Calculated properties

Formula & Space group & Case & Functional & Remark & Result \\
\hline
Pd2Co3In3 & P-62m & - & AM05 & - & density of states within about 0.2 eV of the Fermi energy 1.283 states/eV per atom; spin polarization near E$_{F}$ -71.72 %; largest single-site spin moment (m$_{max}$) 1.410 Bohr magnetons \\
L12 AuNi$_{3}$ & - & - & HISS & without LO-TO splitting & highest Γ-point phonon frequency 263 cm^-1 \\
sodium manganese trichloride (NaMnCl$_{3}$) & R-3, No. 148 & -3% biaxial strain in the (11-20) plane & PBEsol & - & lowest q = 0 optical phonon frequency ν$_{opt}$ (minus sign if imaginary) 79.56 cm^-1 \\
Ba$_{2}$MgAl$_{7}$ & P-4m2, No. 115 & - & revTPSS & - & ΔH$_{f}$ -0.20 eV atom⁻¹ \\